Compound & Symmetry & System & Theory & Remark & Result \\
\hline
gas-phase dissociative ionization e⁻ + BCl3(PMe3) → BCl3⁺ + PMe3 + 2 e⁻ & - & - & B2GP-PLYP-D3(BJ)//ωB97X-D3(BJ) & not checked against measurements & thermochemical threshold at 0 K 12.73 eV \\
amorphous In2O3 & - & In atom (bonded to 5 O; 3.05 Å from the defect) at interstitial H (charge +1; as a hydroxyl; nearest metals In at 2.7 Å, In at 2.7 Å, In at 2.8 Å, In at 3.1 Å and In at 3.3 Å) & HSE06 on r2SCAN geometries & such values missed their lab check, which had only other elements; a learned potential made the glass; includes a lasting rearrangement of the glass & nuclear quadrupole interaction constant C_Q(¹¹⁵In) -207 MHz \\
hexagonal aluminum nitride & #186 & Sn_N at the PSF on the (11-20) plane, with a shift of 1/2[1-101], charge -1 & HSE06 on r2SCAN geometries & not checked against measurements & ΔE_seg (site adjacent to the fault plane, nearest position, negative = segregation favored) -1.911 eV \\
Al replacing Rh at an asymmetric grain boundary of CsCl-type RhAl (Σ = 75, boundary planes (3 -4 0) and (2 -11 10), misorientation angle 52.2°) & - & lowest arrangement found, 6.01 antisite atoms per nm² & LAK + Landauer transport & the same calculation in r2SCAN missed its lab check on pure metals' clean boundaries; includes any change in the boundary's own structure & impurity-induced excess boundary resistance (resistance × area) -0.63 fΩ m² \\
NH2/NH-terminated amorphous Si3N4 (4.3 NH2/nm², 4.3 NH/nm²) & - & MoO2Cl2 adsorbed on a full inhibitor layer of 1,2-ethanedithiol (bound by ethanedithiol + NH2* → C2H5S2* + NH3; 3.4 per nm²), less one molecule per cell,, 1.16 nm² cell & r2SCAN+rVV10 & not checked against measurements; one patch of a glass that a learned potential made; the reference layer relaxed to a lower form; the slab has a lower form & E_ads of the molecule (negative = bound) -0.84 eV \\
diamond cubic Si & Fd-3m & In on Si's site next to interstitial Si, charge +1, atom: In with 5 Si at 2.42 to 2.72 Å, part of the defect & PBEsol ΔSCF on r2SCAN geometries & such values missed their lab check, which had only other elements; one k-point can split like atoms by about 0.3 eV; less sure, as charge may have moved towards the hole & In 3d core-level shift with respect to In_Si in the -1 charge state 1.48 eV \\
baddeleyite-type hafnium oxide & - & Ru_i center, charge +1, spin 1/2, about Ci symmetry, nucleus: Hf with 7 O at 2.03 to 2.28 Å, 4.72 Å from the atom with the most spin, mean of 2 alike & HSE06 hybrid DFT & hardly checked against measurements for such a metal; the isotropic part lacks core polarization & ¹⁷⁷Hf A-tensor eigenvalue of smallest magnitude 8.77 MHz; ¹⁷⁷Hf principal hyperfine coupling constant (middle by magnitude) 8.97 MHz; ¹⁷⁷Hf A-tensor eigenvalue of largest magnitude 11.5 MHz \\
an isolated pair of neutral Ar and Pt atoms & - & lowest electronic state found, relative to the separate atoms & scalar-relativistic CCSD(T) & not checked against measurements & potential energy of interaction with the atoms 0.4 Å apart 3775.1 eV; potential energy of interaction with the atoms 0.45 Å apart 2666.1 eV; potential energy of interaction with the atoms 0.5 Å apart 1928.0 eV; potential energy of interaction with the atoms 0.6 Å apart 1078.8 eV; potential energy of interaction with the atoms 0.7 Å apart 637.8 eV; potential energy of interaction with the atoms 0.8 Å apart 380.5 eV \\
Sn–O bond cleavage in Sn(OH)3-OSn(OH)3 (a cluster model of SnO2) by H2PO4⁻ in aqueous solution & - & 3 further explicit waters, etchant at 1 mol/L, a path on which the metal first binds the new group & LC-ωPBE-D3(BJ)/SMD//B3LYP-D4 & this method missed its lab check; the change with temperature is unreliable; the metal has fewer neighbors than in many solids, so may react far more easily than its film; the metal may hold too few waters; ωB97M-V's barriers on metals are below measured ones; forms with a further bridge, which can be much lower, were left out & decadic logarithm of the Eyring–Polanyi rate per bond in s⁻¹ at 80 °C with etchant at 1 mol dm⁻³ 6.2; decadic logarithm of the Eyring–Polanyi rate per bond in s⁻¹ at 160 °C with etchant at 1 mol dm⁻³ 7.3 \\
Nb(110) with a terrace Cl coverage of 3.3 nm⁻² & - & etch step *NbOCl + *Cl → NbOCl2(g) (the Nb is an adatom, and takes Cl from the terrace), 1.23 nm² cell & rev-vdW-DF2//r2SCAN+rVV10 & not checked against measurements & surface reaction energy before product desorption 0.49 eV; E_rxn to the adsorbed product (lowest-energy configuration found) 0.34 eV \\
4H-silicon carbide & - & Cu_Si center, on the 2b site with 4 C neighbours at a mean 1.89 Å & r2SCAN with HSE06 band edges & less sure for a partly filled d or f shell; an unsure finite-size correction; the host's gap may be too narrow; this method missed its lab check & (2−/3−) CTL above the VBM 2.82 eV; (2−/3−) CTL below the CBM 0.32 eV \\
clean, dimerized Si0.5Ge0.5(100) with p(2x2) dimer buckling & - & surface Ge atom (bonded to 2 Si and Ge; level with the surface's top heavy atom; one of 2 alike) & r2SCAN on r2SCAN+rVV10 geometries & one random arrangement of the alloy & Q_Bader of Ge (ground state) 0.02 e; net Bader charge of the core-ionized germanium atom, core-hole charge included -0.29 e \\
bare Mo(110) & - & reaction hexyne → C6H9* + H* (by C-H scission; hexyne = 3-hexyne), 1.12 nm² cell, gas at 10 Pa & transition-state theory on optB88-vdW//r2SCAN+rVV10 & r2SCAN+rVV10 missed its lab check on sticking probabilities & Arrhenius activation energy of the reaction from the adsorbed state at 250 °C 0.42 eV; log10 of the first-order rate constant for reaction of the adsorbed species, in s⁻¹, at 250 °C 9.1; log10 of the reverse rate constant in s⁻¹ at 250 °C 7.8; log10 of the reactive sticking probability at 250 °C 0.0 \\
gas-phase abstraction Ti(N(CH3)2)4 + OH → Ti(CH3NCH2)(N(CH3)2)3 + H2O & - & - & ωB97X-D3(BJ) & - & S(products) − S(reactants) at 298 K and 1 bar 22.0 J/(mol K); zero-point energy difference (products minus reactants) -0.9 kJ/mol \\
vacuum-separated ZrO2 (-111) slab containing 3 cation layers and constructed from the monoclinic structure (space group P21/c) & - & with 4 H2O taken up on each face per 44 Å² cell & r2SCAN+rVV10 & not checked against measurements; some molecules are loosely bound and turn easily; sensitive to the arrangement of H & effective coordination number in cation layer 1, counted from the surface with the higher vacuum level 6.7; effective coordination number in cation layer 2, counted from the surface with the higher vacuum level 6.8; effective coordination number in cation layer 3, counted from the surface with the higher vacuum level 6.7 \\
aqueous conversion of [Ga(H3SiO4)(OH)(H2O)4]⁺ (octahedral, singlet, ligand bound by 1 O, protonated at O ×3) to [Ga(H3SiO4)(OH)(H2O)3]⁺ (trigonal bipyramidal, singlet, ligand bound by 1 O, protonated at O ×3) & - & balanced by liquid water; ligand, in any protonation state: silicate & ωB97M-V/SMD//B3LYP-D4 with no outer waters & not checked against measurements & standard ΔG at 25 °C 7.3 kJ/mol \\
TiN (100), bare & - & tetrakis(dimethylamido)zirconium adsorbed on a full inhibitor layer of acetic acid (bound by AcOH → C2H3O2* + ½ H2; 5.6 per nm²), 1.78 nm² cell & r2SCAN+rVV10 & its electronic state is in doubt & minimum interatomic distance between Zr of the adsorbed molecule and H of the inhibitor layer 2.97 Å; z(Zr, precursor) − z(top heavy atom, undisturbed layer) 2.8 Å; Bader net charge of the adsorbate 0.04 e \\
wurtzite zinc oxide & - & Si_Zn-V_Zn associate, in its lowest form at each charge & HSE06 hybrid DFT & not checked against measurements & minimum principal component of the elastic dipole tensor for q = 0 (positive = expansive) -3.4 eV; middle principal value of the elastic dipole tensor P_ij at q = 0 (positive = expands the crystal) -2.7 eV; largest eigenvalue of the defect force-dipole tensor at charge 0 (positive when the defect expands the lattice) 0.1 eV \\
aqueous Si-N bond scission in SiF3-NHSiH3 (a cluster representing silicon nitride) by H3PO4 in the presence of H3O⁺ & - & 3 further explicit waters, etchant at 1 mol/L, its parts already together, associative path & LC-ωPBE-D3(BJ)/SMD//B3LYP-D4 & this method missed its lab check; ωB97M-V's Si-N barriers are far below those from measured etch rates & free energy of activation ΔG_act (25 °C, max. rise from reactants or any prior minimum) 59.1 kJ/mol; log10(k_Eyring/s⁻¹) per bond at 25 °C with 1 mol/L pre-associated etchant 2.4 \\
N2H4 on Ru(0001) in the presence of preadsorbed EtCp (1.3 ligands/nm²) & - & 1.59 nm² cell & r2SCAN+rVV10//rev-vdW-DF2 & the same calculation in rev-vdW-DF2 missed its lab check on clean surfaces; the clean surface's cell may differ in width & ΔΔE_ads vs. clean surface (positive = weaker binding) 0.29 eV \\
Pbca Hf0.5Zr0.5O2 with 6.25% Sc cation-site substitution, 1.56% compensating O-site vacancies and 3.12% uncompensated O-site vacancies & - & stress-free, one quasi-random Hf15Zr15Sc2O61 cell & r2SCAN+rVV10 & - & volume per cation site 33.15 Å3 \\
bare Ir(111) & - & ordered monolayer of the thiol C4H10S (R-SH → RS* + ½ H2, R = butyl) & r2SCAN+rVV10 on rev-vdW-DF2 geometries & not checked against measurements; a thicker slab probably binds a little more strongly; a small difference, which magnifies errors & ΔE_rxn per additional molecule for a coverage change from 3.93 to 4.49 nm⁻² (exothermic if negative) -1.7 eV; ΔE_rxn per additional molecule for a coverage change from 4.49 to 5.24 nm⁻² (exothermic if negative) -1.3 eV \\
reactant complex of the gas-phase abstraction Ru(CH2CHCHCH2)(PhEt) + OH → Ru(cyclo[C(CH2CH2)CHCHCHCHCH])(CH2CHCHCH2) + H2O & - & doublet; PhEt: ethylbenzene & r2SCAN-D4//ωB97X-D3(BJ) & not checked against measurements & 298 K enthalpy referenced to the isolated reactants -147.4 kJ/mol \\
the reaction CH3NCH* + O* → CH3NC* + OH* on Cu(111) & - & - & r2SCAN+rVV10//rev-vdW-DF2 & not checked against measurements & surface reaction energy ΔE, each adsorbate in its own cell -0.46 eV \\